According to rev-vdW-DF2, an ordered monolayer of the amine C10H6F17N (R-NH2 → RNH2*, R = 1H,1H,2H,2H-perfluorodecyl) on pristine Cu(111) (coverage 2.6 molecules nm⁻², 1 per surface cell) (remark: not checked against measurements) has a reaction energy per molecule relative to the uncoated surface and gas-phase molecules (negative = favorable) of -1.34 eV, a monolayer formation energy per unit area from the uncoated surface and the gas (negative if favourable) of -3.5 eV/nm² and a WF of the uncoated surface of 5.08 eV.
At the LAK on r2SCAN geometries level, Si3Ge (P-4m2) with Sn on 6.25% of the Ge sites (7.5×10²⁰ cm⁻³) (ordered alloy, periodic array of neutral dopants, at the undoped r2SCAN lattice, no spin-orbit coupling) (remark: not checked against measurements) shows a conduction-band velocity normalised to the undoped value, after correction for supercell folding, at the energy to which one electron per dopant would fill the band of 1, a conduction-band spectral weight after unfolding, at the energy one electron per impurity atom would reach of 99 %, a Sn-projected weight of the conduction band at the EF expected for one electron per dopant of 1.7 % and a CB weight on replaced host atom (undoped, at EF for n = N_dopant) of 1.6 %.
According to hybrid DFT (HSE06), substitutional Fe on the Cd site (FeCd) in zinc-blende cadmium monosulfide (F-43m, cubic) (remark: this method missed its lab check on levels) has a zero-phonon line energy E_ZPL for capture of an electron by the defect with charge +1 of 1.37 eV, a structural relaxation energy after a defect of charge +1 captures an electron of 0.39 eV, an average phonon energy for electron capture in charge state +1 of 32 meV, a lower-bound Huang-Rhys factor for capture of an electron by the defect with charge +1 of 12.1, a classical NMP barrier (e⁻ capture, initial charge state +1) of 0.60 eV and a PL band maximum ħω_max for radiative capture of a CBM electron in charge state +1 of 0.97 eV.
At the binary-encounter-Bethe (BEB) theory on Hartree-Fock orbitals with an ωB97M-V threshold level, gaseous Cu(CO)2 (name: dicarbonylcopper) (remark: not checked against measurements; Hartree-Fock's electronic state may differ from DFT's) shows a total electron-impact ionization cross section at 50 eV of 7.08 Å², a total electron-impact ionization cross section at 70 eV of 7.92 Å², a total electron-impact ionization cross section at 100 eV of 8.20 Å², a total electron-impact ionization cross section at 200 eV of 7.36 Å², a total electron-impact ionization cross section at 500 eV of 4.94 Å² and a total electron-impact ionization cross section at 1000 eV of 3.20 Å².
At the optB88-vdW//rev-vdW-DF2 level, Co(CO)3(NO) adsorbed on Si-terminated CoSi2(111) (remark: the same calculation in rev-vdW-DF2 missed its lab check) shows an adsorbate binding energy (negative = attractive) of -0.52 eV and a ΔE_form, energy zero set by solid Co and CH4, H2O, NH3 and H2 gases of 7.72 eV.
According to r2SCAN ΔSCF, an O atom (neighbours Ga at 1.88 Å (which has 4 O), In at 2.07 Å (5 O), In at 2.12 Å (5 O); 2.76 Å from the defect) at an O vacancy holding one H (charge +1; as H on metal; the missing O was bonded to 2 Ga and 1 Zn; nearest metals Zn at 2.0 Å, Ga at 2.5 Å, Ga at 3.3 Å, In at 3.6 Å and In at 3.7 Å) in amorphous InGaZnO4 with a low mass density of 4.75 g cm⁻³ (remark: not checked against measurements; a learned potential made the glass; includes a lasting rearrangement of the glass; without the cell's charged background, about 0.2 eV higher per unit of positive charge) has an EB(O 1s) − ⟨EB(O 1s, defect-free film)⟩ of 0.09 eV.
According to r2SCAN ΔSCF on r2SCAN+rVV10 geometries, a C atom (in CHO2; bonded to H and 2 O) of reacted HCOOH (split into CHO2 (on Al) and H (on O)) on am-Al2O3 with a surface OH concentration of 7.2 per nm² (adsorbate coverage of 0.90 per nm²) (remark: not checked against measurements; one small patch, and a learned potential made the glass; the surface is metastable, as it has a lower form; other products may be lower; less sure, as electrons probably drifted into a level that the hole pulls down) has a ΔEb(C 1s) relative to the C site with bonds to H and 2 O in an isolated HCOOH molecule of -1.48 eV and a final-state (screening) part of the C 1s shift (relative to C bonded to H and 2 O in gaseous HCOOH) of -1.48 eV.
At the DFT (r2SCAN) level, (Zn, Hf)-codoped w-AlN with Zn on 8.33% and Hf on 8.33% of cation sites (fully relaxed, one Al40Zn4Hf4N48 SQS, uniform switching through the layered hexagonal (P6_3/mmc) structure) (remark: not checked against measurements) shows a ΔEsw (switching barrier) of 196.1 meV per formula unit, an energy of the switched state referenced to the as-built state, dopants staying on the same sites of 2.2 meV per formula unit and a c-axis spontaneous polarization, half the polarization change on switching of 125.4 μC/cm².